According to r²SCAN, Sc impurity at the Sigma 3 (111) symmetric tilt boundary about [1-10] in bcc Mo (one solute atom per 0.69 nm²) (remark: this method missed its lab check) has a segregation energy from a substitutional site in bulk Mo (negative if bound) (most stable site) of -0.45 eV.